{"formula": "quartz (SiO2)", "sg": "No. 154", "case": "defect pair of substitutional Mg on the Si site and substitutional N on the O site, charge +2, spin 1/2, about C1 symmetry, nucleus: Si with 4 O at 1.60 to 1.69 Å, 2.65 Å from the atom with the most spin", "xc": "HSE06", "remark": "the isotropic part lacks core polarization", "isotropic part of the ²⁹Si hyperfine tensor [MHz]": -80.1, "²⁹Si anisotropic HFCC A_aniso (A∥ = A_iso + 2A_aniso) [MHz]": -6.16}
{"formula": "Mo(NH)Cl3 adsorbed on Mo/N-terminated β-Mo2N(001)", "xc": "r2SCAN+rVV10//rev-vdW-DF2", "remark": "the same calculation in rev-vdW-DF2 missed its lab check; the program warned about an electronic state", "formation energy ΔE_f with respect to solid molybdenum and gaseous HCl, NH3 and H2 [eV]": -5.88}
{"formula": "hydroxylated MgO(111), with 13.1 bridging OH per nm²", "case": "band of the O-H stretch of weakly hydrogen-bonded OH bonded to three Mg (one mode per cell) at the reacting site after the step O-H* + MoO2Cl2 → O-MoO2Cl* + HCl, 0.9 nm² supercell", "xc": "PBEsol", "remark": "not checked against measurements; the product may have lower forms", "out-of-plane IR intensity per cell [km/mol]": 99}
{"formula": "elementary step CH3C(CH3)OH* + * → CH3C(CH3)O* + H* on Mo(110)", "xc": "optB88-vdW//rev-vdW-DF2", "remark": "not checked against measurements", "reaction energy relative to isolated adsorbed species, without coadsorbate interactions [eV]": -1.36}
{"formula": "adsorbate-free Cu(111)", "case": "band of the skeletal bend at CH bonded to two C (mixed with the skeletal bend at CH bonded to two C and Cu; skeletal bend at C bonded to two C and N; the highest in wavenumber of 5 such; one mode per cell) at the reacting site after the step aniline → NHPh* + H* (aniline dissociates at a bond to H), 0.9 nm² supercell", "xc": "PBEsol", "remark": "not checked against measurements; the product may have lower forms", "out-of-plane IR intensity per cell [km/mol]": 0.1}
{"formula": "a free-standing (011) film of 8 cation layers cut from polar orthorhombic (Pca21) ZrO2", "case": "polar axis c, with 2 × (O replaced by 2 F) on each face per 38 Å² cell", "xc": "PBEsol on r2SCAN+rVV10 geometries", "remark": "not checked against measurements; it may have no barrier to the lower form; only metastable", "vacuum level (VL) offset of the +P face with respect to the −P face [eV]": -1.30}
{"formula": "GaN", "case": "O at an interstitial site, defect charge -2, conc. 1E20 cm-3, temp. 300 K, relaxation-time approx., w/o free-carrier scattering", "xc": "r2SCAN + T-matrix and Boltzmann transport", "remark": "this method missed its lab check on dopants that give free carriers; the defect's scattering is probably a little low", "frequency below which phonons carry 50% of the heat [THz]": 2.0, "phonon mean free path at 50% cumulative thermal conductivity [nm]": 770}
{"formula": "a-InGaZnO4 obtained at a quenching rate of 3 K ps⁻¹", "case": "O atom (bonded to 3 Ga at 1.83 to 1.99 Å), pristine, quenched model 8", "xc": "LAK on r2SCAN geometries", "remark": "such values missed their lab check; a learned potential made the glass", "¹⁷O quadrupolar coupling constant C_Q [MHz]": 5.16}
{"formula": "CO2 on p(2×2)-O/Ru(0001), 0.25 ML O in hcp hollows", "case": "not dissociated, surface concentration 0.99E14 cm-2", "xc": "rev-vdW-DF2", "shortest adsorbate–surface O–Ru distance [Å]": 2.45}
{"formula": "ZnO", "case": "N at an interstitial site, charge +1, Cs symmetry, local vibrational mode: the 2nd highest of 2, mostly of atoms other than the defect's N, in a phonon gap", "xc": "RPBE at r2SCAN's lattice", "remark": "its lab check passed, but had no case like this", "harm. freq. [cm-1]": 349}
{"formula": "gas-phase dissociative ionization e⁻ + NEt2 → NEt⁺ (rearranged) + C2H5 + 2 e⁻", "case": "parent molecule: diethylaminyl radical", "xc": "CCSD(T)//ωB97X-D3(BJ)", "remark": "not checked against measurements", "thermochemical threshold at 0 K [eV]": 10.07}
{"formula": "diamond cubic Si", "sg": "Fd-3m", "case": "interstitial Ar, neutral, 1e20 defects/cm³", "xc": "HSE06 (partly with r2SCAN force constants) + T-matrix and Boltzmann transport", "remark": "the same calculation in r2SCAN missed its lab check", "lattice thermal conductivity κ_L at 200 K [W/(m·K)]": 143, "lattice thermal conductivity κ_L at 400 K [W/(m·K)]": 71.6, "lattice thermal conductivity κ_L at 600 K [W/(m·K)]": 49.5}
{"formula": "hydroxylated α-Al2O3(0001) with a bridging OH density of 15.3 nm⁻²", "case": "band of the Hf-O stretch of O bonded to C and Hf (one mode per cell) at the reacting site after the step O-H* + Hf(MeCp)2Me(OMe) → O-Hf(MeCp)2(OMe)* + CH4, 1.4 nm² supercell", "xc": "rev-vdW-DF2", "remark": "such values missed their lab check in r2SCAN+rVV10; the product may have lower forms; less sure, as it couples to atoms that were held", "harm. freq. [cm-1]": 404}
{"formula": "hcp Ru(0001) / 4 atomic planes of hcp Ti(0001) / fcc Rh(111) junction", "case": "lowest layer named first, shared in-plane supercell holding 16:13:16 surface cells, peak strain 1.2%, angle between close-packed rows across the lower interface 14°, across the upper 14°", "xc": "r2SCAN", "remark": "an idealized interface", "interplanar spacing across the interface between the lower Ru and the Ti [Å]": 2.16, "d_min(Ru–Ti) between the lower Ru and the Ti [Å]": 2.33}
{"formula": "gaseous Mo(NMe2)4", "case": "name: tetrakis(dimethylamido)molybdenum", "xc": "binary-encounter-Bethe (BEB) theory on Hartree-Fock orbitals with an ωB97M-V threshold", "remark": "not checked against measurements; its ionization threshold is unsure; Hartree-Fock's electronic state may differ from DFT's", "total electron-impact ionization cross section Q_ion(8 eV) [Å²]": 0.904, "total electron-impact ionization cross section Q_ion(10 eV) [Å²]": 1.96, "total electron-impact ionization cross section Q_ion(12 eV) [Å²]": 3.45, "total electron-impact ionization cross section Q_ion(15 eV) [Å²]": 6.54, "total electron-impact ionization cross section Q_ion(20 eV) [Å²]": 14.1, "total electron-impact ionization cross section Q_ion(30 eV) [Å²]": 25.6}
{"formula": "an adlayer of N(CH3)2 on Ni-terminated δ-Ni2Si(100) (axes b < a < c)", "case": "1.05 nm² cell", "xc": "RPBE//rev-vdW-DF2", "remark": "not checked against measurements; a forced packing, past saturation", "average formation energy per adsorbate at a coverage of 6.7 nm⁻², relative to gas-phase CH4, NH3 and H2 [eV]": 3.69}
{"formula": "oxygen vacancy in Pt(111)/amorphous SiO2/Pt(111) capacitor stack", "case": "in amorphous SiO2, 3.8 Å from the outermost electrode layer at interface 1, site with 2 Si nearest neighbours, areal density 9.9×10¹³ cm⁻²", "xc": "HSE06", "remark": "one site in one model; includes a wider rearrangement of the stack; run without spin; not checked against measurements", "E^f at E_F of the metal electrode, vs. O2 molecules [eV]": 5.14, "energy change on transferring O from this site to an interstitial site within the gate metal (negative if favorable) [eV]": 5.82, "reaction energy for moving this site's oxygen atom to the nearer interface (negative = exothermic) [eV]": 3.73}
{"formula": "the gas-phase reaction SiH4 + H2S → SiH3(SH) + H2", "xc": "CCSD(T)//PBE0-D3(BJ)", "remark": "not checked against measurements", "reaction enthalpy at 298 K [kJ/mol]": -35.5}
{"formula": "monolayer of NbOBr2 isostructural with NbOI2", "case": "at -2% strain along the halogen-bridged axis with the other axis held, in a form with no polar shift, on the polar form's lattice", "xc": "r2SCAN", "remark": "not checked against measurements", "ΔE relative to the polar phase [meV per 8-atom cell]": 50.18}
{"formula": "TiN", "sg": "Fm-3m", "case": "free-standing 0.75 nm thick (110) film, 5 atomic layers, 300 K, current along [1-10]", "xc": "RPBE on rescaled r2SCAN geometries", "remark": "not checked against measurements", "G_ball/W [G₀/nm]": 8.40, "ballistic electrical conductance divided by cross-section area [×10¹⁵ S/m²]": 0.861, "Sharvin conductance per unit area relative to the bulk value": 0.700, "σ/σ_bulk (same constant τ)": 0.452}
{"formula": "SiH(NMe2)3 adsorbed on β-Si3N4(0001) with 6.0 OH and 6.0 NH per nm²", "case": "not dissociated, surface concentration 0.67E14 cm-2", "xc": "rev-vdW-DF2//r2SCAN+rVV10", "remark": "not checked against measurements; the surface is metastable, as it has a lower form", "adsorption energy E_ads (negative = exothermic) [eV]": -0.86}
{"formula": "adsorbed Ta atom on the Si termination of C40 TaSi2(10-11)", "case": "topmost atoms moved to the most favorable positions found, as-cut periodicity retained", "xc": "RPBE", "remark": "the same calculation in r2SCAN missed its lab check on pure metals' adatoms; its lowest form is Ta on Si's site plus Si adatom; a lower path may exist", "energy barrier to migration parallel to [010] [eV]": 1.41, "activation energy Q for [010] diffusion, formation plus migration, at exact stoichiometry and 300 °C [eV]": 2.84, "transition-state energy relative to the unreconstructed defect for migration along [010] [eV]": 1.24, "E_m⊥, migration barrier perpendicular to the [010] direction [eV]": 1.51, "ΔE_f + ΔE_m for diffusive transport perpendicular to [010], stoichiometric crystal at 300 °C [eV]": 2.94, "ΔE_mig (⊥ [010], relative to lowest metastable state on path) [eV]": 1.35}
{"formula": "B + Zr system (two neutral atoms in free space)", "case": "lowest state identified, spin-unrestricted SCF", "xc": "scalar-relativistic r2SCAN", "⟨S²⟩ value at R = 1.5 Å": 0.75, "⟨S²⟩ value at R = 1.6 Å": 0.76, "⟨S²⟩ value at R = 1.8 Å": 3.77}
{"formula": "In adatom on free-standing 1H-MoS2 monolayer with a Mo monovacancy", "xc": "HSE06+rVV10 on r2SCAN+rVV10 geometries", "remark": "not checked against measurements; leaving the opening costs more", "through-sheet diffusion barrier from the deepest site [eV]": 2.31}